At the CAM-B3LYP level, MgZn2Te3 (space group Cmc21) shows a lowest Γ-point phonon frequency excluding acoustic modes (imaginary reported as negative) of 47.70 cm^-1.
According to r²SCAN, ordered Sc2As0.5Sb0.5Bi (space group P2/m, #10) has a ΔHf of -1.1 eV/atom.
According to r2SCAN+D4, ordered Cd0.2Zn0.8O (space group R3m, #160) (remark: doubtful: it includes the strain energy of another functional's geometry) has a ΔHf of -1.5 eV/atom.
According to LDA, HfZn (space group P4/nmm) has a D(E) averaged from about 0.2 eV below to about 0.2 eV above EF of 0.697 states/eV per atom and a mean Fermi velocity ⟨vF⟩ of 3.413 10⁵ m/s.